DFT results

Cs1 P2 S7 V1 [C2]
functional: PBEsol+DMFT
largest long-lived d-shell local moment in the paramagnetic state: 2.052 μB
largest instantaneous d-electron local moment: 2.357 μB

Ca₅Au₂Sn intermetallic [Fmmm], neutral Sn vacancy, 32-atom cell, μi = μi(pure element)
functional: r²SCAN
formation energy: 2.4 eV

Br2 I1 Zr1 [Cmcm]
functional: HSE06+D3(BJ)
average DOS within approximately ±0.4 eV of the Fermi level: 0.169 states/eV per atom

Pt₄Pd₄Bi intermetallic [I4/mmm], neutral H interstitial defect, 27-atom cell, μi = μi(pure element)
functional: r²SCAN+SOC
remark: doubtful: it includes the strain energy of another functional's geometry
formation energy: 0.3 eV

CrFeIr₂ intermetallic [Pmm2], Mo dopant on a Cr site, 1 of 8 replaced
functional: r²SCAN
remark: doubtful
a: 2.778 angstrom
b lattice parameter: 4.261 angstrom
cell length c: 4.549 angstrom
average distance from the dopant site to its 12 nearest neighbors: 2.683 angstrom
atomic volume change ΔΩ/Ω0: 8.016 %

Mg2In9Ga [P4/mmm]
functional: PET-OMAD-S (machine-learned potential)
GH: 8.11 GPa
E_Hill: 22.89 GPa
C11: 49.10 GPa
C12: 38.88 GPa
C13: 39.94 GPa
C33: 48.84 GPa

Pb4 S1 Se3 [Imm2], neutral S vacancy, 32-atom cell, μi = μi(pure element)
functional: HSE06
remark: doubtful: it includes the strain energy of another functional's geometry
formation energy: 2.3 eV

RhPt₅Pd₄ intermetallic [P4/mmm], (110) face, film 3.9 angstroms in thickness
functional: HSE06
average DOS within approximately ±0.2 eV of the Fermi level: 0.941 states/eV per atom